DFT results

| compound | space group | method | r²SCAN linear thermal expansion coefficient α_c at 300 K [10⁻⁶/K] | measured |
|---|---|---|---|---|
| wurtzite MgS | - | r2SCAN, quasi-harmonic to first order | 3.4 | MgS (cubic, Fm-3m): linear thermal expansion coefficient 14.6 10⁻⁶/K |
| CaO₈Zn₇ | P3m1 | r2SCAN, quasi-harmonic to first order | 3.7 | - |